Computed values

AM05 gives InGa3As2P2 (space group Amm2) a formation energy of -0.31 eV per atom. GGA-PBEsol predicts that Be3Zn3S2Se4 (space group Cm, monoclinic) has a formation energy of -0.77 eV per atom. GGA-PBEsol gives In2SnSi3O11 (space group P1, triclinic) (remark: doubtful: it includes the strain energy of another functional's geometry) a formation energy of -2.10 eV per atom. RPA@r2SCAN predicts that MAX-phase V2GaN has a formation energy of -0.80 eV per atom.